DFT results

Pb₂SeTe in R3̄m, (112̄0) face, 4.5-Å-thick slab
functional: DFT-r2SCAN
remark: doubtful: it includes the strain energy of another functional's geometry
γ_surf: 0.23 J m⁻²

φ-AgIn₂, (101) face, 6.7-Å-thick slab
functional: WC
remark: doubtful: it includes the strain energy of another functional's geometry
γ_surf: 0.70 J m⁻²

Hf2PbSi in Pmn21, (100) surface, 4.0 Å film
functional: DFT-PBEsol
remark: doubtful: it includes the strain energy of another functional's geometry
γ_surf: 1.34 J m⁻²

Pb in Fm3̄m, (001) face, 14.8-Å-thick slab
functional: WC
remark: doubtful: it includes the strain energy of another functional's geometry
γ_surf: 0.40 J m⁻²
experiment: Pb (Fm-3m): mean surface energy 0.62 J/m² (high temperature, near melting point)

Ta₂NbC₃ in Immm, (010) face, 9.0-Å-thick slab
functional: PBE+rVV10L
remark: doubtful: it includes the strain energy of another functional's geometry
γ_surf: 1.87 J m⁻²

NiCu₅ in C2/m, (010) face, 3.6-Å-thick slab
functional: DFT-r2SCAN
remark: doubtful: it includes the strain energy of another functional's geometry
γ_surf: 1.85 J m⁻²

Sc₃In₂AlN₆ in C2/m, (100) face, 9.5-Å-thick slab
functional: DFT-PBEsol
γ_surf: 2.02 J m⁻²

MnP-type NiSi, (001) face, 5.5-Å-thick slab
functional: DFT-PBE
remark: doubtful: it includes the strain energy of another functional's geometry
γ_surf: 1.95 J m⁻²

rock-salt TaC in Fm3̄m, (110) face, 11.0-Å-thick slab
functional: DFT-r2SCAN
γ_surf: 3.45 J m⁻²
experiment: TaC (phase not stated): mean surface energy 1.29 J/m² (1373 K)

WGeSi in P4/nmm, (100) face, 11.4-Å-thick slab
functional: PET-MAD-S 1.6 (machine-learned potential)
γ_surf: 2.39 J m⁻²

In₆SbAs₂P₃ in P31m, (101̄0) face, 19.5-Å-thick slab
functional: PET-MAD-S 1.6 (machine-learned potential)
γ_surf: 0.53 J m⁻²

SiC in Ama2, (100) face, 4.3-Å-thick slab
functional: DFT-PBEsol
γ_surf: 0.68 J m⁻²
experiment: SiC (hexagonal, P63mc): mean surface energy 3 J/m²

Cd₂Hg₂SeTe₃ in P3m1, (112̄0) face, 9.1-Å-thick slab
functional: PET-OMat-S (machine-learned potential)
γ_surf: 0.10 J m⁻²

Bh-ordered CoPt, (112̄0) face, 5.4-Å-thick slab
functional: DFT-PBE
remark: doubtful: it includes the strain energy of another functional's geometry
γ_surf: 2.35 J m⁻²

Sr₂F₃Cl in R3m, (112̄0) face, 6.3-Å-thick slab
functional: DFT-PBE
γ_surf: 0.45 J m⁻²

MgZnTe₂ in R3m, (112̄0) face, 6.6-Å-thick slab
functional: DFT-PBEsol
γ_surf: 0.35 J m⁻²

InSe in Pnnm, (010) surface, 5.6 Å film
functional: SCAN
remark: doubtful: it includes the strain energy of another functional's geometry
γ_surf: 0.66 J m⁻²

hcp Ru in P6₃/mmc, (101̄0) face, 18.8-Å-thick slab
functional: DFT-PBE
γ_surf: 2.99 J m⁻²

InGa₂As₃ in P3m1, (112̄0) face, 6.3-Å-thick slab
functional: vdW-DF-cx
remark: doubtful: it includes the strain energy of another functional's geometry
γ_surf: 0.70 J m⁻²

LiAlF₄ in P4̄3m, (110) face, 11.7-Å-thick slab
functional: AM05
remark: doubtful: it includes the strain energy of another functional's geometry
γ_surf: 0.22 J m⁻²

orthorhombic PtSi in Pnma, (001) surface, 8.9 Å film
functional: SevenNet-l3i5 (machine-learned potential)
γ_surf: 1.27 J m⁻²

corundum-type Lu₂S₃, (0001) face, 9.0-Å-thick slab
functional: DFT-PBEsol
γ_surf: 0.24 J m⁻²

HfP in Fm3̄m, (001) face, 15.7-Å-thick slab
functional: DFT-PBE
γ_surf: 0.73 J m⁻²

ThRu2Ge2 in I4/mmm, (100) surface, 8.5 Å film
functional: r2SCAN+D3(BJ)+SOC
remark: doubtful: it includes the strain energy of another functional's geometry
γ_surf: 2.26 J m⁻²

Zn5S2Se2Te in Imm2, (010) surface, 8.0 Å film
functional: DFT-r2SCAN
remark: doubtful: it includes the strain energy of another functional's geometry
γ_surf: 0.40 J m⁻²

VW₃ in Cmmm, (010) face, 4.4-Å-thick slab
functional: DFT-r2SCAN
γ_surf: 3.37 J m⁻²

rock-salt TiN in Fm-3m, (001) surface, 8.4 Å film
functional: DFT-r2SCAN
γ_surf: 1.55 J m⁻²

HfSnSe₄ in I4₁/a, (001) face, 3.4-Å-thick slab
functional: PET-OMat-S (machine-learned potential)
γ_surf: 0.33 J m⁻²

rock-salt SrTe, (110) face, 7.0-Å-thick slab
functional: PET-OMAD-S (machine-learned potential)
γ_surf: 0.64 J m⁻²

ThCr2Si2-type BaZn₂P₂, (100) face, 7.9-Å-thick slab
functional: AM05
remark: doubtful: it includes the strain energy of another functional's geometry
γ_surf: 0.93 J m⁻²

Mg2SnSiN4 in I-4, (100) surface, 7.1 Å film
functional: DFT-PBE
γ_surf: 2.77 J m⁻²

C54-TiSi₂, (100) face, 4.8-Å-thick slab
functional: DFT-PBE
remark: doubtful: it includes the strain energy of another functional's geometry
γ_surf: 1.99 J m⁻²